First-principles data

formula & case & theory & remark & core-level Ga 2p binding-energy shift (relative to its element's mean in the defect-free film) [eV] \\
\hline
amorphous InGaZnO4 (cooled at 3 K/ps) & Ga atom (neighbours O at 1.80, 1.81, 1.85, 2.14 and 2.23 Å; nearest metal Ga at 3.05 Å; 2.61 Å from the defect) at interstitial H (charge +1; as a hydroxyl; nearest metals Ga at 2.3 Å, Ga at 2.6 Å, In at 2.8 Å, In at 3.1 Å and In at 3.1 Å) & r2SCAN ΔSCF & not checked against measurements; a learned potential made the glass; without the cell's charged background, about 0.2 eV higher per unit of positive charge & -0.27 \\